Simulation summary

Task: estimate the PBEsol ΔSCF on r²SCAN+rVV10 geometries result for a surface Mo atom (bonded to 10 Mo, and to C of the adsorbate; level with the adsorbate-free surface's top heavy atom; one of 2 alike) beside intact adsorbed RuCpEt(CO)2 on bare Mo(110) (coverage 0.89 per nm²) (remark: its lab check passed, but had no case like this).
Answer: Mo 3d5/2 BE (vs. EF, one-point calibration to experiment) 227.54 eV and Mo 3d5/2 core-level shift with respect to the substrate line -0.35 eV

Task: estimate the scalar-relativistic CCSD(T) result for a neutral Cd atom interacting with a second neutral Cd atom in vacuum (energies in the center-of-mass system, collision at zero impact parameter, lowest state found) (remark: not checked against measurements).
Answer: r_min at 1 eV 2.401 Å, r_min at 3 eV 2.110 Å, r_min at 10 eV 1.800 Å, r_min at 30 eV 1.528 Å and r_min at 100 eV 1.237 Å

Q: What does DFT (r2SCAN) give for an O atom (bonded to 4 In; 3.71 Å from the defect) at an O vacancy holding one H (charge -1; as H on metal; the missing O was bonded to 2 In and 2 Ga; nearest metals Ga at 2.0 Å, In at 2.1 Å, In at 2.2 Å, Ga at 2.2 Å and In at 3.5 Å) in a-InGaZnO (In:Ga:Zn = 3:2:1) (remark: not checked against measurements; a learned potential made the glass; metals trap two of the electrons, and in HSE06 such forms are almost never as stable as charge +1; without the cell's charged background, about 0.2 eV higher per unit of positive charge; with the core hole its sign may differ)?
A: The O 1s binding energy shift without final-state effects, relative to the O average in the defect-free film is -0.38 eV and the initial-state O 1s core-level shift (CLS) from the same atom's binding energy in the pristine structure is -0.06 eV.

Q: What does DFT (r2SCAN) give for a substrate-free layer, 3.07 nm thick, parallel to the (100) plane of NiSi (Pnma, No. 62) (48 atomic layers, Si termination top and bottom, bulk-truncated d12(Si–Ni) = 0.87 Å, 300 K, I ∥ [010], site-projected within atomic spheres)?
A: The fraction of the ballistic conductance carried by layer 13 from the top (Si) is 0.7 %, the fraction of the ballistic conductance carried by layer 14 from the top (Ni) is 2.9 %, the fraction of the ballistic conductance carried by layer 15 from the top (Ni) is 2.9 %, the fraction of the ballistic conductance carried by layer 16 from the top (Si) is 0.7 %, the fraction of the ballistic conductance carried by layer 17 from the top (Si) is 0.7 % and the fraction of the ballistic conductance carried by layer 18 from the top (Ni) is 2.8 %.